DFT results

According to rev-vdW-DF2, SiH4(a) → SiH3(a) + H(a) on Si-terminated NbSi2(10-12) predosed to a coverage of 6.5 Br atoms/nm² (supercell area of 1.53 nm²) (remark: this method missed its lab check on clean surfaces' barriers; the surface itself rearranges) has an activation barrier from the adsorbed reactant of 0.61 eV, a reverse activation barrier from the separately adsorbed products of 0.85 eV and an energy of the transition state relative to the gas-phase reactant of 0.40 eV.

According to rev-vdW-DF2, the reaction MoH2Cp2* → MoHCp2* + H* on Si-terminated tetragonal MoSi2(112) precovered with 6.1 Cl per nm² (supercell area of 1.65 nm²) (remark: this method missed its lab check on clean surfaces' barriers; the surface itself rearranges; includes a transfer of charge that depends on the cell, and is probably overstated; the layer rearranges into a higher form than its reference, and a lower one may exist; the search may have missed a lower arrangement of the layer; may include a further rebuilding of the surface; getting through the layer probably has a higher barrier) has an activation barrier from the adsorbed reactant of 0.44 eV.